Computed values

We ran ωB97M-V//r2SCAN+rVV10 on the reaction GeH4(g) + Cl* → H* + GeH3Cl(g) (exchange with a surface group; the two bonds swap partners) at a surface Ge atom next to Ge on Si(001) surface with a 2×1 surface unit cell and Cl termination (periodic surface cell, 2.36 nm²) (remark: not checked against measurements) and found that its activation barrier (from the adsorbed state) is 1.42 eV, its transition-state energy (relative to the separated reactants) is 1.25 eV, its reverse barrier (from the adsorbed products) is 1.40 eV and its overall barrier (largest rise from any state to a later one, desorption included) is 1.42 eV.